tetragonal V7Cu in I4/mmm by HSE06 (remark: without LO-TO splitting) => highest-frequency Γ mode without LO–TO splitting 317 cm⁻¹
rhombohedral ZnSc2SnO6 in R3 by rigid-ion Morse (force field) (remark: without LO-TO splitting) => highest-frequency Γ mode without LO–TO splitting 760 cm⁻¹
monoclinic Ga6N2P3Sb in Pm by MACE-MPA-0 (machine-learned potential) (remark: without LO-TO splitting) => highest-frequency Γ mode without LO–TO splitting 421 cm⁻¹
Pd2AuSn in P4/mmm by PET-OMat-S (machine-learned potential) (remark: without LO-TO splitting) => highest-frequency Γ mode without LO–TO splitting 158 cm⁻¹
orthorhombic TiMoNiCo5 in Pmm2 by PET-OMat-S (machine-learned potential) (remark: without LO-TO splitting) => highest-frequency Γ mode without LO–TO splitting 260 cm⁻¹
LaY2Co4Ga2 in C2/m by PET-OMat-S (machine-learned potential) (remark: without LO-TO splitting) => highest-frequency Γ mode without LO–TO splitting 260 cm⁻¹
AgMn2SbTe4 in I-42m by SevenNet-l3i5 (machine-learned potential) (remark: not the ground state; without LO-TO splitting) => highest-frequency Γ mode without LO–TO splitting 158 cm⁻¹
trigonal Mo2CrNbN4 in P-3m1 by HSE06 (remark: without LO-TO splitting) => highest-frequency Γ mode without LO–TO splitting 640 cm⁻¹
rhombohedral Cd7ZnS7Se in R3m by Stillinger-Weber (force field) (remark: without LO-TO splitting) => highest-frequency Γ mode without LO–TO splitting 423 cm⁻¹
monoclinic Pd5AuC2 in C2 by MACE-MPA-0 (machine-learned potential) (remark: without LO-TO splitting) => highest-frequency Γ mode without LO–TO splitting 406 cm⁻¹
Nb2WS2Se4 in P3m1 by GFN1-xTB (tight binding) (remark: without LO-TO splitting) => highest-frequency Γ mode without LO–TO splitting 431 cm⁻¹
hexagonal Al2CoSn in P63/mmc by SevenNet-l3i5 (machine-learned potential) (remark: without LO-TO splitting) => highest-frequency Γ mode without LO–TO splitting 334 cm⁻¹
La2Zr2O7 in P21 by PBEsol (remark: without LO-TO splitting) => highest-frequency Γ mode without LO–TO splitting 747 cm⁻¹
monoclinic C10H10Br4 in P21/c, at 4 GPa by rVV10 (remark: without LO-TO splitting) => highest-frequency Γ mode without LO–TO splitting 3130 cm⁻¹
monoclinic Ag3BiTe4 in C2/m by PET-OMat-S (machine-learned potential) (remark: without LO-TO splitting) => highest-frequency Γ mode without LO–TO splitting 162 cm⁻¹
tetragonal V2Sb in I4/mmm by PET-OMat-S (machine-learned potential) (remark: without LO-TO splitting) => highest-frequency Γ mode without LO–TO splitting 257 cm⁻¹
cubic NbNi7 in Fm-3m by SevenNet-0 (machine-learned potential) (remark: without LO-TO splitting) => highest-frequency Γ mode without LO–TO splitting 279 cm⁻¹
monoclinic C4H7BrINS2 in Cc, at 12 GPa by PET-OMAD-S+D3(BJ) (machine-learned potential) (remark: without LO-TO splitting) => highest-frequency Γ mode without LO–TO splitting 3133 cm⁻¹
tetragonal Ca3W2O7 in I4/mmm by PBEsol (remark: without LO-TO splitting) => highest-frequency Γ mode without LO–TO splitting 752 cm⁻¹
orthorhombic Rb2Ag2HfSe4 in C222 by MACE-MPA-0 (machine-learned potential) (remark: without LO-TO splitting) => highest-frequency Γ mode without LO–TO splitting 216 cm⁻¹
trigonal LiLaPt2Al2 in P-3m1 by HSE06 (remark: without LO-TO splitting) => highest-frequency Γ mode without LO–TO splitting 411 cm⁻¹
trigonal Ca2HgO3 in P-3m1 by r²SCAN (remark: without LO-TO splitting) => highest-frequency Γ mode without LO–TO splitting 475 cm⁻¹
Sc6Cu2ZnAg3 in I4mm by SevenNet-l3i5 (machine-learned potential) (remark: without LO-TO splitting) => highest-frequency Γ mode without LO–TO splitting 208 cm⁻¹
tetragonal TiAu2Zn in P4/mmm by PBEsol (remark: without LO-TO splitting) => highest-frequency Γ mode without LO–TO splitting 229 cm⁻¹